Simulation summary

aqueous cleavage of the Si-O bond of Si(OH)3-OB(OH)3⁻ (a cluster model of borosilicate glass) by HF with H3O⁺, with 3 extra water molecules treated explicitly, 1 mol L⁻¹ preassembled etchant, via an associative pathway | ωB97M-V/SMD//B3LYP-D4 (remark: this method missed its lab check) | Gibbs energy barrier at 25 °C (largest rise from the reactants or any minimum reached first) 50.2 kJ/mol | log10 of the Eyring rate per bond in s⁻¹ (25 °C, 1 mol/L of preassociated etchant) 4.0
aqueous cleavage of the Si-Si bond of SiH2(OH)-SiH2PH2 (a cluster model of phosphorus-doped silicon) by water, alternative associative route rather than the lowest found, in neat water with 3 additional explicit waters | LC-ωPBE-D3(BJ)/SMD//B3LYP-D4 (remark: this method missed its lab check) | Gibbs energy barrier at 25 °C (largest rise from the reactants or any minimum reached first) 117.3 kJ/mol
aqueous cleavage of the Hf-O bond of Hf(OH)3-OZr(OH)3 (a cluster model of doped or mixed HfO2) by H2O2 (keeping its O-O bond), pathway with the entering group first bound to the metal, at 1 M etchant with 3 more explicit waters | r²SCAN-D4/SMD//B3LYP-D4 (remark: this method missed its lab check; the metal has fewer neighbors than in many solids, so may react far more easily than its film; the metal may hold too few waters; ωB97M-V's barriers on metals are below measured ones; forms with a further bridge, which can be much lower, were left out) | Gibbs energy barrier at 25 °C (largest rise from the reactants or any minimum reached first) 53.2 kJ/mol | log10 of the Eyring rate per bond in s⁻¹ (25 °C, 1 mol/L of etchant) 3.5
combined attack of HF and H3O⁺ on Si(OH)3–OB(OH)2 with Si–O bond rupture in water (molecular model of borosilicate glass), with 3 extra water molecules treated explicitly, 1 mol L⁻¹ preassembled etchant, via an associative pathway | LC-ωPBE-D3(BJ)/SMD//B3LYP-D4 (remark: this method missed its lab check) | Gibbs energy barrier at 25 °C (largest rise from the reactants or any minimum reached first) 62.0 kJ/mol | log10 of the Eyring rate per bond in s⁻¹ (25 °C, 1 mol/L of preassociated etchant) 1.9
aqueous oxidation of the Si-C bond of Si(OSiH3)3-CH3 (a cluster model of a low-k organosilicate) by HO2⁻, 3 extra explicit H2O, [etchant] = 1 M, multistep oxidation pathway | PBE0-D3(BJ)/SMD//B3LYP-D4 (remark: this method missed its lab check) | Gibbs energy barrier at 25 °C (largest rise from the reactants or any minimum reached first) 103.0 kJ/mol | log10 of the Eyring rate per bond in s⁻¹ (25 °C, 1 mol/L of etchant) -5.3
SiH(SiH3)(OH)-SiH3 + CH3CO3H reaction (aqueous Si-Si oxidation, cluster model of Si), 3 extra explicit H2O, [etchant] = 1 M, multistep oxidation pathway | ωB97M-V/C-PCM//B3LYP-D4 (remark: this method missed its lab check) | Gibbs energy barrier at 25 °C (largest rise from the reactants or any minimum reached first) 91.1 kJ/mol | log10 of the Eyring rate per bond in s⁻¹ (25 °C, 1 mol/L of etchant) -3.2
Si–H bond oxidation in Si(OH)F2-H by aqueous H2O2, 3 extra explicit H2O, [etchant] = 1 M, multistep oxidation pathway | PBE0-D3(BJ)/SMD//B3LYP-D4 (remark: this method missed its lab check) | Gibbs energy barrier at 25 °C (largest rise from the reactants or any minimum reached first) 79.9 kJ/mol | log10 of the Eyring rate per bond in s⁻¹ (25 °C, 1 mol/L of etchant) -1.2
wet chemical oxidation of the Ge-Si bond in SiGe (cluster model Ge(SiH3)(OH)2-SiH3) by HO2⁻ in water, 6 extra explicit H2O, [etchant] = 1 M, multistep oxidation pathway | LC-ωPBE-D3(BJ)/SMD//B3LYP-D4 (remark: this method missed its lab check; ωB97M-V's barriers for Ge and SiGe are far above those from measured etch rates) | Gibbs energy barrier at 25 °C (largest rise from the reactants or any minimum reached first) 41.4 kJ/mol | log10 of the Eyring rate per bond in s⁻¹ (25 °C, 1 mol/L of etchant) 5.5
the aqueous cleavage of the Si-Ge bond of SiH2(GeH3)-GeH3 (a cluster model of SiGe) by F⁻, 3 further explicit waters, etchant at 1 mol/L, associative path | ωB97M-V/SMD//B3LYP-D4 (remark: this method missed its lab check; ωB97M-V's barriers for Ge and SiGe are far above those from measured etch rates) | Gibbs energy barrier at 25 °C (largest rise from the reactants or any minimum reached first) 77.5 kJ/mol | log10 of the Eyring rate per bond in s⁻¹ (25 °C, 1 mol/L of etchant) -0.8 | log10 of the second-order Eyring rate constant per bond in L mol⁻¹ s⁻¹ (25 °C, dilute limit) -0.8
the aqueous cleavage of the Si-Ge bond of SiH(GeH3)2-GeH3 (a cluster model of SiGe) by HF2⁻, 3 further explicit waters, etchant at 1 mol/L, associative path | ωB97M-V/C-PCM//B3LYP-D4 (remark: this method missed its lab check; rough, as its top isn't a saddle; ωB97M-V's barriers for Ge and SiGe are far above those from measured etch rates) | Gibbs energy barrier at 25 °C (largest rise from the reactants or any minimum reached first) 97.2 kJ/mol | log10 of the Eyring rate per bond in s⁻¹ (25 °C, 1 mol/L of etchant) -4.2
the aqueous cleavage of the Si-O bond of Si(OSiH3)F2-OSiH3 (a cluster model of SiO2) by H2PO4⁻, 3 further explicit waters, etchant at 1 mol/L, associative path | PBE0-D3(BJ)/SMD//B3LYP-D4 (remark: this method missed its lab check) | Gibbs energy barrier at 25 °C (largest rise from the reactants or any minimum reached first) 46.5 kJ/mol | log10 of the Eyring rate per bond in s⁻¹ (25 °C, 1 mol/L of etchant) 4.6
Ge–H oxidation reaction between the germanium model cluster Ge(GeH3)F2-H and H2O2 in water, 3 extra explicit H2O, [etchant] = 1 M, multistep oxidation pathway | ωB97M-V/C-PCM//B3LYP-D4 (remark: this method missed its lab check; probably too high, as this functional overestimates saddles with a long O-O bond; ωB97M-V's barriers for Ge and SiGe are far above those from measured etch rates) | Gibbs energy barrier at 25 °C (largest rise from the reactants or any minimum reached first) 135.8 kJ/mol | log10 of the Eyring rate per bond in s⁻¹ (25 °C, 1 mol/L of etchant) -11.0
Si-Si bond cleavage in SiH2(OH)-Si(OH)3 (a cluster model of silicon) by OH⁻ in aqueous solution, plus 3 explicit H2O, etchant conc. 1 M, proceeding associatively | ωB97M-V/SMD//B3LYP-D4 (remark: this method missed its lab check) | Gibbs energy barrier at 25 °C (largest rise from the reactants or any minimum reached first) 46.1 kJ/mol | log10 of the Eyring rate per bond in s⁻¹ (25 °C, 1 mol/L of etchant) 4.7 | log10 of the second-order Eyring rate constant per bond in L mol⁻¹ s⁻¹ (25 °C, dilute limit) 7.8
aqueous cleavage of the Si-O bond of Si(CH3)-O at a corner of the cage Si4O6, whose other corners bear H (a cluster model of a low-k organosilicate) by water (helped by H3PO4), microsolvated by 3 additional H2O, c(etchant) = 1 mol/L, direct path without an adduct | r²SCAN-D4/SMD//B3LYP-D4 (remark: this method missed its lab check) | Gibbs energy barrier at 25 °C (largest rise from the reactants or any minimum reached first) 67.3 kJ/mol | log10 of the Eyring rate per bond in s⁻¹ (25 °C, 1 mol/L of etchant) 1.0
the aqueous cleavage of the Si-H bond of SiF3-H by HF2⁻, 3 further explicit waters, etchant at 1 mol/L, associative path | r²SCAN-D4/SMD//B3LYP-D4 (remark: this method missed its lab check; rough, as its top isn't a saddle) | Gibbs energy barrier at 25 °C (largest rise from the reactants or any minimum reached first) 26.4 kJ/mol | log10 of the Eyring rate per bond in s⁻¹ (25 °C, 1 mol/L of etchant) 8.2
aqueous reaction of water with Si(NH2)3-NH2 (a model cluster for silicon nitride) that breaks the Si–N bond with the help of H2PO4⁻, 3 extra explicit H2O, [etchant] = 1 M, associative alternative to the lowest pathway found | r²SCAN-D4/SMD//B3LYP-D4 (remark: this method missed its lab check; ωB97M-V's Si-N barriers are far below those from measured etch rates) | Gibbs energy barrier at 25 °C (largest rise from the reactants or any minimum reached first) 33.0 kJ/mol